First-principles data

HISS run on dangling bond of C3≡Si• type near the SiO₂/4H-SiC(11-20) interface, 0.8 Å into the 4H-SiC from interface 2, total charge +1, reaction: Si-H + H in a bond of the channel → bare Si + H2 (remark: one path at one site in one model; an end point may not be fully relaxed; the same calculation in HSE06 missed its lab check) finished: energy of the final state relative to the neutral dangling bond alone, H2 in the gas and a hole at the valence edge of 4H-SiC = -1.49 eV